Simulation summary

When a surface Hf atom (bonded to 6 O, and to O of the adsorbate; 1.9 Å below the adsorbate-free surface's top heavy atom) beside the adsorbed product of the step O-H* + AlMe2(OiPr) → O-AlMe(OiPr)* + CH4 on hydroxyl-terminated monoclinic HfO2 (-111) (terminal OH: 2.3 nm⁻², bridging OH: 2.3 nm⁻², H2O: 2.3 nm⁻²) (0.76 nm⁻² coverage) is calculated with HSE06 ΔSCF on r2SCAN+rVV10 geometries (remark: its lab check passed, but had no case like this; the product may have lower forms; less sure for a transition metal in a compound), the core-level Hf 4f7/2 binding-energy shift (relative to the substrate's own line) is 0.30 eV.